DFT results

Bi₂ZnRa (space group I4/mmm) by r2SCAN+rVV10 -> bandwidth of hyperbolic dispersion 1.00 eV, metric chroma (C*) 12, CIELAB lightness 70, a* -2, colour coordinate b* -11, smallest principal value of ħω_p 0.52 eV
InMgSr₃ (space group Cmcm) by r2SCAN+rVV10 -> bandwidth of hyperbolic dispersion 0.00 eV, metric chroma (C*) 5, CIELAB lightness 77, a* 4, colour coordinate b* -3, smallest principal value of ħω_p 2.34 eV
Cu₁₂Ni₅La₂ (space group R3̄m) by DFT-r2SCAN -> bandwidth of hyperbolic dispersion 0.00 eV, metric chroma (C*) 1, CIELAB lightness 82.6, a* 0.00, colour coordinate b* 1, smallest principal value of ħω_p 2.95 eV
SrNiIn4 (space group Cmcm) by DFT-r2SCAN -> bandwidth of hyperbolic dispersion 0.00 eV, metric chroma (C*) 3, CIELAB lightness 84.4, a* 1, colour coordinate b* 3, smallest principal value of ħω_p 4.03 eV
La2NiP2 (space group P63/mmc) by DFT-r2SCAN -> bandwidth of hyperbolic dispersion 0.00 eV, metric chroma (C*) 11, CIELAB lightness 70, a* 3, colour coordinate b* 10.3, smallest principal value of ħω_p 1.35 eV
GaNi₆Ti (space group P4/mmm) by DFT-r2SCAN -> bandwidth of hyperbolic dispersion 0.00 eV, metric chroma (C*) 5, CIELAB lightness 84.7, a* 3, colour coordinate b* 3, smallest principal value of ħω_p 3.03 eV
GaNb₆C₄ (space group Cmcm) by DFT-r2SCAN -> bandwidth of hyperbolic dispersion 0.00 eV, metric chroma (C*) 3, CIELAB lightness 77, a* -1, colour coordinate b* 3, smallest principal value of ħω_p 2.63 eV
Bi₂Ca (space group Cmcm) by r2SCAN+rVV10 -> bandwidth of hyperbolic dispersion 0.47 eV, metric chroma (C*) 5, CIELAB lightness 80, a* 5, colour coordinate b* 1, smallest principal value of ħω_p 1.81 eV
CaSb₂ (space group C2/m) by r2SCAN+rVV10 -> bandwidth of hyperbolic dispersion 0.74 eV, metric chroma (C*) 2, CIELAB lightness 76.4, a* 2, colour coordinate b* 0.0, smallest principal value of ħω_p 1.83 eV
Zr₂S₃ (space group C2/m) by DFT-r2SCAN -> bandwidth of hyperbolic dispersion 0.11 eV, metric chroma (C*) 22, CIELAB lightness 59.6, a* 16, colour coordinate b* 15, smallest principal value of ħω_p 3.13 eV
Al₂Co₂Si (space group P3̄m1) by DFT-r2SCAN -> bandwidth of hyperbolic dispersion 0.00 eV, metric chroma (C*) 11, CIELAB lightness 70, a* -2, colour coordinate b* 10, smallest principal value of ħω_p 4.14 eV
BiLa₂O₅ (space group P2₁/c) by DFT-r2SCAN -> bandwidth of hyperbolic dispersion 0.28 eV, metric chroma (C*) 3, CIELAB lightness 46, a* -2, colour coordinate b* 2, total solar absorptance of a smooth, flat surface 81 %
WSi (space group P2₁3) by DFT-r2SCAN -> bandwidth of hyperbolic dispersion 0.00 eV, metric chroma (C*) 9, CIELAB lightness 67, a* 4, colour coordinate b* -8, smallest principal value of ħω_p 4.12 eV
AlZn₂Sr₂ (space group Immm) by DFT-r2SCAN -> bandwidth of hyperbolic dispersion 0.00 eV, metric chroma (C*) 9, CIELAB lightness 84, a* -3, colour coordinate b* 8, smallest principal value of ħω_p 2.67 eV
Co₄Fe₃Si (space group I4/mmm) by DFT-r2SCAN -> bandwidth of hyperbolic dispersion 0.00 eV, metric chroma (C*) 2, CIELAB lightness 78, a* 1, colour coordinate b* 1, smallest principal value of ħω_p 5.76 eV
Bi₂SnSr₂ (space group P4/mbm) by r2SCAN+rVV10 -> bandwidth of hyperbolic dispersion 0.00 eV, metric chroma (C*) 3, CIELAB lightness 73, a* -1, colour coordinate b* 2, smallest principal value of ħω_p 3.63 eV
W₃Nb₅ (space group P4/mmm) by DFT-r2SCAN -> bandwidth of hyperbolic dispersion 0.00 eV, metric chroma (C*) 2, CIELAB lightness 80.4, a* 1, colour coordinate b* 1, smallest principal value of ħω_p 6.03 eV